Q: What does r²SCAN give for Hf4RuN4 (space group I4/m)?
A: The atomic volume is 12.3 Å3/atom.

Task: estimate the PBEsol+DMFT result for Al2Co3 (space group R-3m) (+0.8% uniaxial strain along [0001]).
Answer: highest long-lived on-site d-electron moment in the paramagnetic (PM) phase 0.537 μ_B, max. d-shell μ_inst 1.476 μ_B and quasiparticle mass enhancement 1.911

Task: estimate the PET-OMat-S (machine-learned potential) result for VMnAl2 (space group P4/mmm).
Answer: Hill-averaged shear modulus GH 77.13 GPa, E_VRH 195.5 GPa, elastic stiffness constant C11 298.1 GPa, elastic stiffness constant C12 23.94 GPa, elastic stiffness constant C13 108.5 GPa and elastic stiffness constant C33 184.7 GPa

Q: What does vdW-DF-cx give for Hg3MgSTe3 (space group Amm2)?
A: The formation enthalpy is -0.35 eV atom⁻¹.

Task: estimate the PET-MAD-S 1.6 (machine-learned potential) result for AlGa4P2As3 (space group Imm2) (-2.4% biaxial strain in the (010) plane).
Answer: atomic volume 21.0 Å3/atom

Task: estimate the BEEF-vdW result for Co2RhSc3 (space group I4/mmm).
Answer: calculated bandgap energy 0.00 eV

Q: What does PBEsol give for SnPbGe4Si10 (space group Amm2) (+1.5% biaxial strain in the (010) plane)?
A: The atomic volume is 22.9 Å3/atom.

Q: What does HISS give for Pt6FeW (space group P4/mmm)?
A: The calculated bandgap energy is 0.00 eV.

Task: estimate the Stillinger-Weber (force field) result for Cd8SeS3Te4 (space group Pm) (at 3 GPa).
Answer: atomic volume 27.9 Å3/atom

Task: estimate the OFR2 result for Sr2CoGa2O6 (space group C2/m).
Answer: magnetic moment 0.27 Bohr magnetons per atom

Q: What does MACE-MPA-0 (machine-learned potential) give for Ti3Ru3IrPt2Sn3 (space group Imm2) (+2.25% uniaxial strain along [100], other dimensions held)?
A: The strain energy is 5.982 meV/atom and the uniaxial stress (tension positive) is 5.049 GPa.

Q: What does PET-OMAD-S (machine-learned potential) give for SnAg2MgSe4 (space group I-42m)?
A: The formation enthalpy is -0.44 eV atom⁻¹.

Q: What does PET-OMat-S (machine-learned potential) give for InHgAsSe (space group R3m)?
A: The Hill-averaged shear modulus GH is 19.42 GPa, the E_VRH is 50.72 GPa, the elastic stiffness constant C11 is 71.29 GPa, the elastic stiffness constant C12 is 28.14 GPa, the elastic stiffness constant C13 is 27.30 GPa and the elastic stiffness constant C33 is 84.33 GPa.

Task: estimate the r²SCAN result for Co3Ge (space group P6_3/mmc).
Answer: mass density 9.174 g/cm^3, mean nearest-neighbor separation 2.504 Å, lattice parameter a 5.017 Å, unit cell dimension c 4.143 Å and mean Co-site bond distance (CN = 12) 2.518 Å

Task: estimate the rev-vdW-DF2 result for Bi4RuBr2 (space group I4/m) (+1% biaxial strain in the (110) plane) (remark: doubtful: the cells may differ in a second way, such as a distortion that only some of them made, so their differences needn't come from the stated change).
Answer: atomic volume 31.6 Å3/atom

Task: estimate the r²SCAN result for Mg4La3Sr (space group I4/mmm).
Answer: N(E) within ~0.4 eV of EF 1.004 states/eV per atom and ΔE relative to the P4/mmm configuration -2.545 meV/atom

Q: What does BEEF-vdW give for GaAlPt10As2 (space group I4/mmm)?
A: The formation enthalpy is -0.41 eV atom⁻¹.

Q: What does HSE06 give for GaIr4La2Ge3 (space group P-4m2)?
A: The atomic volume is 18.6 Å3/atom.

Task: estimate the PBEsol result for HgEu3STe3 (space group R3m) (+2% biaxial strain in the (11-20) plane).
Answer: lattice parameter a 4.382 Å, unit cell dimension c 44.07 Å, mass density 7.425 g/cm^3, mean nearest-neighbor separation 3.036 Å, d_min(Hg–first shell) 3.029 Å and longest Hg–neighbour distance in the first coordination sphere 3.236 Å

Task: estimate the r²SCAN result for Cs2KSnOF5 (space group I4mm).
Answer: atomic volume 19.6 Å3/atom

Task: estimate the HISS result for Co2TiZr2Si3 (space group Cmc2_1) (+2% biaxial strain in the (001) plane, other dimensions held).
Answer: calculated bandgap energy 0.00 eV

Task: estimate the PBEsol result for InSc2Se (space group R3m).
Answer: formation enthalpy -1.01 eV atom⁻¹

Task: estimate the PET-MAD-S 1.6 (machine-learned potential) result for Cu2SrO3 (space group Pmmn) (at 10 GPa).
Answer: atomic volume 12.0 Å3/atom

Q: What does PBEsol give for Pd3CoGeSi3 (space group Pm)?
A: The N(E) within ~0.2 eV of EF is 0.270 states/eV per atom.